Simulation summary

We ran HSE06 hybrid DFT on PdNiGaAl (P4mm) and found that its computed band gap is 0.00 eV. When Ag$_2$HgS$_2$Se$_2$Sn (Fmm2, no. 42) (+2.4% biaxial strain in the (001) plane) is calculated with HSE06 hybrid DFT, the computed band gap is 0.61 eV. We ran PBEsol0 on Al$_2$As$_3$In (Pmn2$_1$, no. 31) and found that its computed band gap is 2.16 eV. We ran HSE06 hybrid DFT on rock-salt CZr (+2% uniaxial strain along [111]) and found that its computed band gap is 0.00 eV. When NaSeTeY (R3m, no. 160) (on the lattice of NaBiSeTe) is calculated with HSE06 hybrid DFT, the computed band gap is 2.18 eV. We ran DD-r²SCANH on HNaPRb (P3m1, no. 156) and found that its computed band gap is 2.49 eV. We ran HSE06 hybrid DFT on AcNaSe$_2$Sr$_2$Te$_2$ (P2/m, no. 10) and found that its computed band gap is 2.11 eV. When Au$_2$InZr (Pmmm, no. 47) (on the lattice of ZrIr2In) is calculated with DFT (PBEsol), the computed band gap is 0.00 eV. We ran HSE06+D3 on ClF$_4$NO (I4cm, no. 108) (at 4.5 GPa) and found that its computed band gap is 3.98 eV. We ran HSE12s on IrNb (P4/mmm, no. 123) and found that its computed band gap is 0.00 eV. As measured, IrNb (phase not stated) has a band gap of 0 eV (a metal, no gap). When Hg$_3$S$_4$Sn (P-43m, no. 215) is calculated with HSE06 hybrid DFT, the computed band gap is 1.02 eV. We ran HSE06+D3(BJ) on Hf$_2$S$_2$Se$_4$Ti (P3m1, no. 156) (-4.5% biaxial strain in the (0001) plane, other dimensions held) and found that its computed band gap is 0.00 eV. When AuCo$_2$Fe$_2$Ti (Imm2, no. 44) (+2% biaxial strain in the (001) plane) is calculated with DFT (PBEsol) (remark: doubtful), the computed band gap is 0.00 eV. We ran HSE12 on PtS$_4$Sn (Imma, no. 74) and found that its computed band gap is 1.94 eV. When BaCuGe3 (I4mm) is calculated with HSE12, the computed band gap is 0.00 eV. We ran r²SCAN0 on ordered CaSe$_{0.8}$Te$_{0.2}$ (I4/m, no. 87) and found that its computed band gap is 3.80 eV. We ran r2SCAN meta-GGA on MgPt$_7$ (Fm-3m, no. 225) and found that its computed band gap is 0.00 eV. When Hf$_3$RuZn$_2$ (P4/mmm, no. 123) is calculated with vdW-DF2, the computed band gap is 0.00 eV. When CsCl3 (R-3m) is calculated with rSCAN, the computed band gap is 2.99 eV. When SrMg2Bi2 (P-3m1) is calculated with r²SCAN+SOC, the computed band gap is 0.52 eV. We ran r²SCAN+rVV10 on Fe$_3$La$_2$Si$_6$Y (C2/m, no. 12) and found that its computed band gap is 0.00 eV. When HfTi2N2 (Immm) (at 2.5 GPa) is calculated with HSE06 hybrid DFT, the computed band gap is 0.00 eV. When ε-OTi (-2.4% biaxial strain in the (10-10) plane) is calculated with MGGAC, the computed band gap is 0.00 eV. We ran r2SCAN meta-GGA on IrLa$_2$Ni (Cm, no. 8) and found that its computed band gap is 0.00 eV.